DFT results

compound & symmetry & method & result \\
\hline
K2AgSb & Cmcm & r2SCAN meta-GGA & magnetic moment 0.00 Bohr magnetons per atom \\
monoclinic Sc$_{3}$Ti$_{2}$N$_{4}$ & C2/m, #12 & phonons alone in r2SCAN, at 300 K & electron mean free path λ at 300 K (r2SCAN, with any SOC correction) 6.6 nm; intrinsic (phonon-limited) resistivity ρ at 300 K 41.96 μΩ·cm \\
hexagonal SrGa$_{2}$O$_{4}$ (0001) & P6$_{3}$, #173 & r2SCAN meta-GGA & surface energy 1.19 J m⁻² \\
hexagonal V$_{4}$SiC$_{3}$ & P6$_{3}$/mmc, #194 & r2SCAN meta-GGA & volume per atom 10.1 Å³/atom \\